According to HISS + one-dimensional multiphonon theory with HSE06 coupling, Ti on Hf's site in HfO2 (Pca21) (net spin 1 μB at charge +1 and 0 μB at charge 0) (remark: the same atoms are lower as another defect; near or past the s-wave limit, so it only shows fast capture; such values missed their lab check badly, and real capture can be far faster) has a direct multiphonon hole capture cross-section at 300 K, charge state 0 of 1.7e-14 cm². According to HSE06 + one-dimensional multiphonon theory, interstitial O in wurtzite GaN (P63mc) (net spin 1 μB at charge +1 and 0 μB at charge 0) (remark: the same atoms are lower as another defect; such values missed their lab check badly, and real capture can be far faster) has a direct multiphonon hole capture cross-section at 300 K, charge state 0 of 5.6e-15 cm², a direct multiphonon hole capture cross-section at 150 K, charge state 0 of 9.2e-15 cm², a direct multiphonon hole capture cross-section at 450 K, charge state 0 of 4e-15 cm², a C_p (300 K, direct multiphonon capture, defect charge q = 0 before capture) of 5.6e-08 cm³/s and a local Arrhenius activation energy of the cross-section for capturing a hole at charge 0, near 300 K of -0.02 eV. According to r²SCAN + one-dimensional multiphonon theory with HSE06 coupling, V_In-Li_Zn in ZnGaInO4 (P2/m) (cation-ordered structure, In site coordinated by 6 O, average distance 2.19 Å, total magnetic moment 2 μB for q = -2 and 1 μB for q = -3) (remark: one charge is never the lowest (negative U); the pair isn't bound at some charges; from an extrapolated curve; such values missed their lab check badly, and real capture can be far faster) has a direct multiphonon electron capture cross-section at 300 K, charge state -2 of 2.8e-20 cm². According to HSE06 + one-dimensional multiphonon theory, N_i in 4H-SiC (P63mc) (spin state with total moment 1 μB for defect charge 0 and 0 μB for defect charge -1, metastable form of the defect at charge -1) (remark: from an extrapolated curve; other routes probably dominate; such values missed their lab check badly, and real capture can be far faster) has a direct multiphonon hole capture cross-section at 300 K, charge state -1 of 6.9e-20 cm², a direct multiphonon hole capture cross-section at 150 K, charge state -1 of 5.6e-20 cm², a direct multiphonon hole capture cross-section at 450 K, charge state -1 of 1.5e-19 cm², a C_p (300 K, direct multiphonon capture, defect charge q = -1 before capture) of 6.3e-13 cm³/s and a local Arrhenius activation energy of the cross-section for capturing a hole at charge -1, near 300 K of 0.03 eV.